First-principles data

1. barium orthotitanate in P21/c, neutral oxygen vacancy, oxygen chemical potential at its upper limit: r2SCAN+U defect formation enthalpy ΔHf 6.37 eV
2. zinc-blende ZnSe in F-43m, neutral zinc vacancy, zinc chemical potential at its upper limit: r2SCAN+rVV10 defect formation enthalpy ΔHf 3.67 eV
3. Nb2N3 in Pnma, neutral N vacancy, N-rich: DFT-r2SCAN defect formation enthalpy ΔHf 0.69 eV
4. Fe4 Pt5 in I4/mmm, neutral platinum vacancy, platinum chemical potential at its upper limit: DFT-r2SCAN defect formation enthalpy ΔHf 1.63 eV
5. Ir2 La2 O7 in Imma, neutral oxygen vacancy, oxygen chemical potential at its upper limit: DFT-r2SCAN defect formation enthalpy ΔHf 3.68 eV
6. Mg1 O2 V1 in P2/m, neutral magnesium vacancy, magnesium chemical potential at its upper limit: DFT-r2SCAN defect formation enthalpy ΔHf 1.60 eV
7. Fe3 Mn1 Si4 in Im-3m, neutral iron vacancy, iron chemical potential at its upper limit: DFT-r2SCAN defect formation enthalpy ΔHf 1.45 eV
8. K1 S4 Si1 Sr4 in Pban, neutral sulfur vacancy, sulfur chemical potential at its upper limit: DFT-r2SCAN defect formation enthalpy ΔHf 5.19 eV
9. NaSr3CdAsS3 in R3m, neutral S vacancy, S-rich: DFT-r2SCAN defect formation enthalpy ΔHf 4.37 eV
10. dysprosia in Ia-3, neutral oxygen vacancy, oxygen chemical potential at its upper limit: DFT-r2SCAN defect formation enthalpy ΔHf 7.09 eV
11. Ba1 Bi1 K12 S25 Y13 in P1, neutral sulfur vacancy, sulfur chemical potential at its upper limit: DFT-r2SCAN defect formation enthalpy ΔHf 4.73 eV
12. Cd1 Sc2 Te4 in Fd-3m, neutral cadmium vacancy, cadmium chemical potential at its upper limit: r2SCAN+rVV10 defect formation enthalpy ΔHf 1.78 eV
13. Sb2 Sr9 Te6 in P-4m2, neutral tellurium vacancy, tellurium chemical potential at its upper limit: r2SCAN+rVV10 defect formation enthalpy ΔHf 4.52 eV
14. Al4 C9 Hf12 in P-31m, neutral aluminum vacancy, aluminum chemical potential at its upper limit: DFT-r2SCAN defect formation enthalpy ΔHf -2.20 eV
15. calcite-type aluminum orthoborate in R-3c, neutral oxygen vacancy, oxygen chemical potential at its upper limit: DFT-r2SCAN defect formation enthalpy ΔHf 7.19 eV
16. Cu2 Na4 P1 Sb1 in Amm2, neutral copper vacancy, copper chemical potential at its upper limit: DFT-r2SCAN defect formation enthalpy ΔHf 1.09 eV
17. tetragonal TlInTe2 in I4/mcm, neutral In vacancy, In-rich: DFT-r2SCAN defect formation enthalpy ΔHf 3.00 eV
18. Mg3VS4 in P-3m1, neutral V vacancy, V-rich: r2SCAN+rVV10 defect formation enthalpy ΔHf 1.24 eV
19. Al2 La1 O12 Sr3 Ta2 in P-4m2, neutral oxygen vacancy, oxygen chemical potential at its upper limit: DFT-r2SCAN defect formation enthalpy ΔHf 6.15 eV
20. Au1 Ba3 O4 in Cmmm, neutral oxygen vacancy, oxygen chemical potential at its upper limit: r2SCAN+rVV10 defect formation enthalpy ΔHf 2.05 eV
21. Hf1 Pd6 Ti1 in P63/mmc, neutral palladium vacancy, palladium chemical potential at its upper limit: DFT-r2SCAN defect formation enthalpy ΔHf 2.13 eV
22. Cu1 Lu1 O6 Y2 in Cmme, neutral oxygen vacancy, oxygen chemical potential at its upper limit: DFT-r2SCAN defect formation enthalpy ΔHf 1.53 eV
23. O7 Pm2 Ti2 in Fd-3m, neutral oxygen vacancy, oxygen chemical potential at its upper limit: DFT-r2SCAN defect formation enthalpy ΔHf 5.99 eV
24. In7 K7 O16 Sc2 in R3m, neutral indium vacancy, indium chemical potential at its upper limit: DFT-r2SCAN defect formation enthalpy ΔHf -0.23 eV
25. Be1 C1 N2 in P-1, neutral beryllium vacancy, beryllium chemical potential at its upper limit: DFT-r2SCAN defect formation enthalpy ΔHf 2.59 eV
26. Ba3 O19 V6 in P1, neutral vanadium vacancy, vanadium chemical potential at its upper limit: DFT-r2SCAN defect formation enthalpy ΔHf 9.60 eV
27. Al2 Ba1 Zn3 in Cmcm, neutral zinc vacancy, zinc chemical potential at its upper limit: DFT-r2SCAN defect formation enthalpy ΔHf 0.46 eV
28. La15Al16O48 in R32, neutral O vacancy, O-rich: DFT-r2SCAN defect formation enthalpy ΔHf 0.14 eV
29. As1 Be1 Cs4 Ga3 O16 Ti3 in P21, neutral oxygen vacancy, oxygen chemical potential at its upper limit: DFT-HSE06 defect formation enthalpy ΔHf 2.39 eV
30. Cu1 Lu1 O2 in R-3m, neutral oxygen vacancy, oxygen chemical potential at its upper limit: DFT-r2SCAN defect formation enthalpy ΔHf 5.57 eV
31. Hf1 O12 Pb2 Sc4 in P1, neutral oxygen vacancy, oxygen chemical potential at its upper limit: DFT-r2SCAN defect formation enthalpy ΔHf 2.21 eV
32. Ga1 Ni1 Ta1 in Pnma, neutral nickel vacancy, nickel chemical potential at its upper limit: DFT-r2SCAN defect formation enthalpy ΔHf 1.80 eV